| crystal | space group | case | theory | remark | result |
|---|---|---|---|---|---|
| Al(C<sub>2</sub>H<sub>5</sub>)<sub>3</sub>(ads) on Al-terminated CuAl<sub>2</sub>(001), θ phase | - | - | r2SCAN+rVV10//rev-vdW-DF2 | the same calculation in rev-vdW-DF2 missed its lab check on binding energies | harmonic free energy of adsorption at 10 Pa (200 °C) 0.04 eV; harmonic free energy of adsorption at 10 Pa (300 °C) 0.32 eV; harmonic free energy of adsorption at 10 Pa (400 °C) 0.60 eV |
| gas-phase ligand-exchange reaction RhCl(CO)<sub>2</sub> + SiH<sub>2</sub>I<sub>2</sub> → RhI(CO)<sub>2</sub> + SiH<sub>2</sub>ClI | - | - | ωB97X-D3(BJ) | - | Rh-I distance (new bond in the first product) 2.53 Å; Rh-I Mayer bond order (new bond in the first product) 0.92; Hirshfeld charge on the Rh in the first product 0.21 e; Si-Cl distance (new bond in the second product) 2.04 Å; Si-Cl Mayer bond order (new bond in the second product) 1.18; Hirshfeld charge on the Si in the second product 0.30 e |
| gas-phase dissociative electron attachment e⁻ + InMe(NH2)2 → In(NH2)2 + CH3⁻ | - | - | PBE0-D3(BJ)//ωB97X-D3(BJ) | not checked against measurements | thermochemical threshold energy at 0 K 2.69 eV |
| ytterbium-doped ZrO<sub>2</sub>, monoclinic P21/c polymorph, 18.8% cation-site substitution, 4.69% of O sites vacant as compensation | - | no applied stress, one SQS realization with cell contents Zr<sub>26</sub>Yb<sub>6</sub>O<sub>61</sub> | HSE06 | the monoclinic phase is strongly distorted | mean static permittivity (at fixed strain) 19.3; lowest principal static permittivity (at fixed strain) 17.2; middle principal static permittivity (at fixed strain) 19.8; highest principal static permittivity (at fixed strain) 20.9 |
| perovskite SrZrO3 | - | (001) film at 0% biaxial strain, space group Pnma, pseudocubic axes a ≤ b, single domain at 0 K and fixed strain | PBEsol | not checked against measurements | mean static permittivity 38.6; static permittivity normal to the film 38.1; static permittivity along a 36.8; static permittivity along b 41.0; static permittivity along c 38.2 |
| gas-phase ligand-exchange reaction SiBr<sub>4</sub> + Si<sub>2</sub>H<sub>6</sub> → SiHBr<sub>3</sub> + SiH<sub>3</sub>SiH<sub>2</sub>Br | - | - | CCSD(T)//ωB97X-D3(BJ) | not checked against measurements; its basis overbinds saddles with such heavy atoms, so the barrier is probably too low | activation enthalpy at 298 K (from separated reactants, singlet path) 177.6 kJ/mol |
| an isolated pair of neutral Ag and Hf atoms | - | lowest electronic state found, relative to the separate atoms | scalar-relativistic PBE0 | not checked against measurements | interaction energy (0.4 Å apart) 7612.3 eV; interaction energy (0.45 Å apart) 5265.4 eV; interaction energy (0.5 Å apart) 3703.5 eV; interaction energy (0.6 Å apart) 1980.4 eV; interaction energy (0.7 Å apart) 1128.0 eV; interaction energy (0.8 Å apart) 656.5 eV |
| reaction RhO(hfac)* → Rh(hfac)* + O* on Rh(111) | - | hfac: hexafluoroacetylacetonate | optB88-vdW//rev-vdW-DF2 | this method puts whole depositions too far uphill | reaction energy (each species adsorbed separately) 0.19 eV |
| amorphous indium gallium zinc oxide with an atomic ratio of In:Ga:Zn = 5:1:6 | - | O atom (bonded to 2 In, 1 Ga and 1 Zn; 3.20 Å from the defect) at interstitial H (charge -1; as a hydroxyl; nearest metals Zn at 2.3 Å, Zn at 2.4 Å, In at 2.7 Å, In at 2.7 Å and In at 3.1 Å) | r2SCAN | such values missed their lab check; a learned potential made the glass; metals trap two of the electrons, and in HSE06 such forms are almost never as stable as charge +1; includes a lasting rearrangement of the glass; the sign means little, as η is near 1 | quadrupole coupling C_Q of ¹⁷O -2.70 MHz; field-gradient asymmetry η 0.93 |
| gaseous SiMe3(iBu)⁺ | - | doublet, cation of: isobutyltrimethylsilane | ωB97X-D3(BJ) | - | Hirshfeld charge on the Si atom 0.50 e; Hirshfeld charge on each methyl ligand 0.02 e; Hirshfeld charge on the isobutyl ligand 0.42 e; Hirshfeld spin population on the Si atom 0.18; Hirshfeld spin population on each methyl ligand 0.04; Hirshfeld spin population on the isobutyl ligand 0.70 |
| aluminum (Al) | Fm-3m | fully relaxed (001)[110] shear deformation | r2SCAN | not checked against measurements; in r2SCAN an instability sets in before the peak | engineering shear strain at the peak stress 22.5 % |
| Mo(N(CH3)2)3(NH2) adsorbed on Mo/N-terminated β-Mo2N(001) | - | - | optB88-vdW//rev-vdW-DF2 | the same calculation in rev-vdW-DF2 missed its lab check | formation energy (against Mo(s), CH4(g), NH3(g) and H2(g)) 1.78 eV |